When Hf3S2Te4 (No. 156) is calculated with r²SCAN+rVV10, the states at the Fermi level is 0.11 per eV per atom.
We ran HSE06 on As2BK3 (No. 15) and found that its computed least direct gap is 2.39 eV and its computed band gap with spin-orbit coupling is 2.06 eV.
We ran r²SCAN shifted to the HSE06 gap on Tl2Sr(SeO4)2 (R-3m) and found that its onset of direct absorption at 1 per μm is 5.45 eV, its computed onset above band gap is 0.34 eV, its onset of direct absorption at 10 per μm is 5.66 eV, its direct absorption at 589 nm is 0.00 per μm and its efficiency of an ideal solar cell 0.5 μm thick by direct absorption is 0.0 %.
When C3S3Ta2Ti4 (No. 15) is calculated with r2SCAN, the plasma frequency is 4.14 eV, the rms Fermi velocity is 4.80 ×10⁵ m/s, the resistivity times mean free path is 14.5 ×10⁻¹⁶ Ω m², the lowest plasma frequency is 3.05 eV, the highest plasma frequency is 4.60 eV and the resistivity times mean free path along best axis is 11.9 ×10⁻¹⁶ Ω m².
We ran r2SCAN on Hf4N5Nb (No. 87) and found that its electrons per atom (filled shells, Hf 5d) is 2.3, its band centre from the Fermi level (filled shells, Hf 5d) is -5.03 eV, its electrons per atom (filled shells, Nb 4d) is 3.7, its band centre from the Fermi level (filled shells, Nb 4d) is -3.53 eV, its electrons per atom (filled shells, N 2p) is 4.1 and its band centre from the Fermi level (filled shells, N 2p) is -5.96 eV.
When Br6Na2RbSc (No. 146) is calculated with r²SCAN+rVV10 shifted to the HSE06 gap, the onset of direct absorption at 1 per μm is 4.80 eV, the computed onset above band gap is 0.01 eV, the onset of direct absorption at 10 per μm is 4.82 eV, the direct absorption at 589 nm is 0.00 per μm and the efficiency of an ideal solar cell 0.5 μm thick by direct absorption is 0.0 %.
We ran r²SCAN+rVV10 on Br4ClTl5 (No. 71) and found that its formation energy is -0.97 eV per atom.
When Ca2O6TaW (No. 14) is calculated with r²SCAN+U, the mean Bader charge (Ca) is 1.60 e, the mean Bader charge (Ta) is 2.97 e, the mean Bader charge (W) is 2.06 e and the mean Bader charge (O) is -1.37 e.
When AuCrSe2 (R-3m) is calculated with r2SCAN, the magnetic moment is 0.00 μB per atom.
We ran r²SCAN+rVV10 on Ce2Te7Th2 (No. 8) and found that its magnetic moment is 0.00 μB per atom.
When Dy9O5Sb5 (No. 85) is calculated with r2SCAN, the unscreened plasma energy of free electrons is 2.34 eV, the least unscreened plasma energy over polarisations is 1.08 eV, the lowest plasmon is 1.09 eV, the width of clear window above plasmon is 0.00 eV, the sunlight absorbed by an opaque piece is 66 % and the daylight through a 10 nm film is 46 %.
When Pt4Sn3Y2Zn (No. 115) is calculated with r2SCAN, the volume is 20.8 Å³ per atom.